r2SCAN+rVV10 gives KNa3Pb4Te2Se4 [R-3m] an average volume per atom of 30 Å³ per atom.

r²SCAN predicts that TiTa6V12WS38 [P3] has an E_f of -1.1 eV atom⁻¹.

r2SCAN+rVV10 gives Sc2Pr2SrO7 [P21, monoclinic] a conduction-band effective mass of 1.77 m_0.

r²SCAN gives a (10-12)-oriented surface of BeTa3B5 [R32, rhombohedral] a γ_surf of 2.5 J/m^2.